DFT results

Q: What does r²SCAN-L give for Yb₃LuO₄Cl₄ (Pm) (remark: doubtful: it includes the strain energy of another functional's geometry)?
A: The alloy formation enthalpy from the R3̄m parent compounds YbOCl and LuOCl is -0.119 meV atom⁻¹.